crystal; space group; system; theory; remark; result
Co2PdNiTe6; R3, No. 146; V_Te⁰ (site 2 of 2), 30-atom cell, from the pure elements; r²SCAN; doubtful: it relaxed to a cell whose proportions differ from the given one's by over 8%; defect formation enthalpy ΔH_f 1.51 eV
BaMgAuZn; R3m; neutral Au vacancy, 32-atom cell, from the pure elements; GGA-PBEsol; -; defect formation enthalpy ΔH_f 1.79 eV
(10-11)-oriented hexagonal TiB2 surface; -; 8.1 Å film; DFT-LDA; doubtful: it includes the strain energy of another functional's geometry; surface energy per unit area 3.69 J m-2
FrRb3Se2; P-4m2, No. 115; V_Fr⁰, 24-atom cell, from the pure elements; GGA-PBEsol; -; defect formation enthalpy ΔH_f 2.39 eV
(100)-oriented ScAu3 surface; Pmmn, No. 59; 4.8 Å film; DFT-LDA; doubtful: it includes the strain energy of another functional's geometry; surface energy per unit area 1.32 J m-2
(100)-oriented NiCu5 surface; C2/m, No. 12; 11.3 Å film; r²SCAN; -; "mean distance to the closest neighbouring atom 2.463 Å; slab thickness between the outermost nuclei 9.927 Å; shortest interatomic distance 2.428 Å"
(11-20)-oriented LiBa2CuP2 surface; P-6m2, No. 187; 6.4 Å film; r²SCAN; -; E_vac − E_VBM 2.90 eV
Ti5WCo4; P4/mmm, No. 123; -; HSE; doubtful: it includes the strain energy of another functional's geometry; formation enthalpy -0.05 eV/atom
BaMgAsH; P3m1, No. 156; -; TASK; -; theoretical energy gap 3.06 eV
ZrSnS3Te; P3m1, No. 156; Li_i⁰, 24-atom cell, from the pure elements; r2SCAN+D3(BJ); -; defect formation enthalpy ΔH_f -1.71 eV
Li2NbO3; C2/m, No. 12; -; SevenNet-0 (machine-learned potential); -; "Voigt–Reuss–Hill shear modulus 43.38 GPa; aggregate Young's modulus Y (VRH) 111.0 GPa; VRH Poisson's ratio 0.280; longitudinal wave speed c_L in a polycrystal 5.761 km/s; polycrystalline shear wave velocity 3.186 km/s; Debye temperature Θ_D from the average sound velocity 490.1 K"
Zr3RuRh2; P4/mmm, No. 123; Mn_Ru, 1 in 4; GGA-PBEsol; -; density of states within about 0.4 eV of the Fermi energy 0.766 states/eV per atom
SrSn2Te3; P-3m1, No. 164; V_Sn⁰, 24-atom cell, from the pure elements; HSE; doubtful: it includes the strain energy of another functional's geometry; defect formation enthalpy ΔH_f 1.56 eV
ZrNb2Si2C5; P3m1, No. 156; P_Si (site 2 of 2), 1 in 8; SevenNet-l3i5 (machine-learned potential); -; substitutional energy 0.79 eV
Mo5WIr4Ni2; Cm; -; HSE; -; theoretical energy gap 0.00 eV
(110)-oriented CaLa4Zn5 surface; P4/mmm, No. 123; 7.8 Å film; r²SCAN; -; density of states within about 0.2 eV of the Fermi energy 0.857 states/eV per atom
SrB2SnS6; P-1; -; GGA-PBEsol; -; "a 6.062 Å; unit-cell edge length b 6.069 Å; lattice parameter c 7.800 Å; ρ 3.140 g cm⁻³; mean distance to the closest neighbouring atom 1.999 Å; average nearest-neighbor distance around Sn (CN = 6) 2.573 Å"
In2CrTeO8; Cmmm; -; r²SCAN; -; highest spin magnetic moment among all atomic sites 1.829 μB
HfZr3Ru4Co16; P-43m; -; GGA-PBEsol; -; "density of states within about 0.4 eV of the Fermi energy 1.296 states/eV per atom; spin polarization near the Fermi level -46.08 %; highest spin magnetic moment among all atomic sites 1.443 μB; E_mix (ref. ZrRuCo4 and HfRuCo4, both F-43m) -0.055 meV/atom"
PdAu2Cu2Zn2; C2/m, No. 12; -; HSE; -; density of states within about 0.2 eV of the Fermi energy 0.236 states/eV per atom
(11-20)-oriented Y2SiSe surface; R-3m, No. 166; 6.1 Å film; mBEEF; -; E_vac − E_F 3.77 eV
FeGa5; I4/mcm, No. 140; Mn_Fe, 1 in 8; PET-OMat-S (machine-learned potential); -; substitutional energy 0.20 eV
RuPt4NiGe4; Amm2, No. 38; V_Ge⁰ (next to 2 Ni, 4 Pt and 2 Ru), 30-atom cell, from the pure elements; optB88-vdW; doubtful: it includes the strain energy of another functional's geometry; defect formation enthalpy ΔH_f 1.55 eV
(10-10)-oriented HfCoAl surface; P-62m, No. 189; 17.7 Å film; BLYP; -; E_vac − E_F 3.65 eV